Simulation summary

LDA+SOC run on monoclinic Zr3Ir6FeCo2 (space group C2/m, No. 12) (remark: not the ground state; doubtful: it includes the strain energy of another functional's geometry) finished: energy of mixing from ZrIr2Co and ZrIr2Fe in the P4/mmm structure = 0.350 meV/atom